Simulation summary

[r2SCAN meta-GGA] CuAl8Si7O28 (space group P1): density = 3.26 g/cm³, cohesive energy = 6.19 eV/atom
[r2SCAN meta-GGA] Ni5AsSe2 (space group I4/mmm): density = 7.31 g/cm³, energy above competing phases = 17 meV/atom, cohesive energy = 4.16 eV/atom, states at Fermi level = 0.76 per eV per atom
[r2SCAN meta-GGA] PrMgSn (space group #62): density = 5.73 g/cm³, energy above competing phases = 21 meV/atom, states at Fermi level = 0.46 per eV per atom
[HSE06 hybrid DFT] YVO3 (space group Pnma): density = 5.57 g/cm³, energy above competing phases = -30 meV/atom